Experimentally, unstrained CdSe (zinc blende, F-43m) has a density of 5.66 g/cm³.
Q: What does PBEsol give for zinc-blende CdSe in F-43m (+2.4% biaxial strain in the (001) plane)?
A: The ρ is 5.566 g/cm³, the average nearest-neighbor distance is 2.649 Å, the shortest Se–neighbor distance in the first coordination shell is 2.649 Å, the d_max from Se to its first coordination shell is 2.649 Å and the strain perpendicular to the (001) plane is -3.583 %.

Experiment gives Ca (Fm-3m) a density of 1.54 g/cm³ (cubic) and a = 5.58 Å.
Task: estimate the PBEsol result for fcc calcium metal.
Answer: ρ 1.638 g/cm³, average nearest-neighbor distance 3.858 Å, a-axis length 5.457 Å and average distance from the Ca site to its 12 nearest neighbors 3.858 Å

Experimentally, CdSnO3 (R-3) has a = 5.453, c = 14.96 Å (ilmenite, 298 K). Experimentally, CdSnO3 (perovskite type, Pnma) has a density of 7.615 g/cm³ (X-ray cell volume).
Task: estimate the PBEsol result for ilmenite cadmium metastannate in #148.
Answer: ρ 7.097 g/cm³, average nearest-neighbor distance 2.095 Å, a-axis length 5.493 Å, cell length c 14.99 Å and average bond length from Sn to its 6 closest atoms 2.092 Å

As measured, unstrained ZnTe (cubic, F-43m) has a density of 5.72 g/cm³ (298 K).
Task: estimate the PBEsol result for zinc telluride (ZnTe) in #216 (under biaxial strain of +0.8% in the (001) plane).
Answer: ρ 5.709 g/cm³, average nearest-neighbor distance 2.632 Å, shortest Te–neighbor distance in the first coordination shell 2.632 Å, d_max from Te to its first coordination shell 2.632 Å and strain perpendicular to the (001) plane -0.919 %